{"compound": "Pb4GeCSn2", "space_group": "P-4m2", "system": "1 + 1 superlattice", "method": "LDA", "compression modulus [GPa]": 50}
{"compound": "B1 CrN", "method": "r²SCAN", "remark": "not the ground state; doubtful", "ΔH_f [eV/atom]": -0.75, "measured": "formation enthalpy = -123.1 kJ/mol (298 K)"}
{"compound": "OTl₂", "system": "isolated sheet, two monolayers stacked with a 180° twist, thallium above deeper-lying thallium", "method": "r²SCAN", "interlayer binding energy of the bilayer [J/m^2]": 0.129}
{"compound": "AgCuPdSn", "space_group": "Pmn2₁", "method": "GGA-PBEsol", "volume per atom [Å^3/atom]": 15.9}
{"compound": "AgCuIn2S4", "space_group": "I-4", "method": "AM05", "calculated energy gap [eV]": 0.27}
{"compound": "PdNiSiGe", "space_group": "P21", "system": "2 + 2 superlattice", "method": "MACE-MPA-0 (machine-learned potential)", "compression modulus [GPa]": 136}
{"compound": "Hf₂MoN₄W", "space_group": "P6̄m2", "system": "(1,1) superlattice", "method": "GGA-PBEsol", "near-Fermi-level density of states (DOS, window half-width ≈ 0.4 eV) [states/eV per atom]": 0.436}
{"compound": "NiSe", "space_group": "R3m", "method": "GGA-PBEsol", "near-Fermi-level density of states (DOS, window half-width ≈ 0.4 eV) [states/eV per atom]": 0.548}